Simulation summary

According to r²SCAN, Hf2Ge (#140) (-0.5% [110] uniaxial strain) has an average lateral strain of 0.118 %. At the r²SCAN level, MgCd3Hg2Te6 (P3m1) (+3.6% uniaxial strain along [1-100]) shows an average lateral strain of -1.188 %. According to GGA-PBEsol, TaVIr6Al4 (I4/mmm) (+1.2% uniaxial strain along [001]) has an average lateral strain of -0.376 %. According to r²SCAN, Mg2CoSn (#194) (+1% [11-20] uniaxial strain) has an average lateral strain of -0.301 %. At the r²SCAN level, Mg3ZnO4 (P-6m2) (+3% uniaxial strain along [11-20]) shows an average lateral strain of -1.204 %. According to r²SCAN, In7P2As2Sb3 (#160) (+1.2% [0001] uniaxial strain) has an average lateral strain of -0.274 %. At the GGA-PBEsol level, Sc2InGaN4 (#160) (+2.4% [0001] uniaxial strain) shows an average lateral strain of -0.423 %. At the r2SCAN+D3(BJ) level, 3R-molybdenum disulfide (#160) (+3% [0001] uniaxial strain) shows an average lateral strain of -0.108 %. At the r²SCAN level, NaAlAsH (P63mc) (+2% uniaxial strain along [11-20]) shows an average lateral strain of -0.514 %. At the HSE level, silica (SiO2) (#182) (+2.4% [0001] uniaxial strain) shows an average lateral strain of -0.897 %. According to r²SCAN, bct Si (I4/mmm) (+0.75% uniaxial strain along [001]) has an average lateral strain of -0.152 %. At the r²SCAN level, ZnSnBi2 (#122) (-0.75% [001] uniaxial strain) shows an average lateral strain of 0.267 %. According to r²SCAN, CaAuSb (#186) (+1.2% [1-100] uniaxial strain) has an average lateral strain of -0.477 %. According to r2SCAN+D3(BJ), Zr3S5Te (#156) (+1.5% [11-20] uniaxial strain) has an average lateral strain of -0.310 %. According to r²SCAN, Ti4ZnInN2 (#187) (-1% [1-100] uniaxial strain) has an average lateral strain of 0.212 %. According to r²SCAN, CdHg5S4Te2 (#156) (+2% [11-20] uniaxial strain) has an average lateral strain of -0.751 %.